Simulation summary

C on Si's site near the interface of nitrided SiO2 on 4H-SiC(11-20), 0.9 Å into the 4H-SiC from interface 2, at a site bonded to 1 C + 2 N + 1 O
functional: HSE06
remark: one site in one model; one charge is only metastable; this method missed its lab check; includes rebonding
optical transition level for charge -2 → -1 above EV of 4H-SiC: 2.23 eV
reorganization energy in the final charge state, q = -2 → -1: 1.60 eV
offset ΔQ of the potential energy minima in the configuration coordinate diagram, -1/-2: 6.5 amu^½ Å